DFT results

wurtzite AlN (P63mc), Ca on Al's site next to Hf on Al's site, charge -1, spin 1/2, about C1 symmetry, nucleus: Al with 4 N at 1.84 to 1.93 Å, 3.07 Å from the atom with the most spin by DD-PBE0 on HSE06 geometries → e²qQ/h of ²⁷Al -3.86 MHz, site spin magnetisation (Voronoi-cell integration) 0.117 electrons
bare Pd(111), Si atom (in Cl3Si; bonded to 3 Cl, and to 3 Pd of the surface) of reacted SiCl4 (split into Cl3Si (on Pd) and Cl (on Pd)), coverage 0.95 per nm² by PBEsol ΔSCF on r2SCAN+rVV10 geometries (remark: its lab check passed, but had no case like this; other products may be lower) → binding energy of the Si 2p3/2 photoemission line (zero at the Fermi level, calibrated using one measured line) 101.05 eV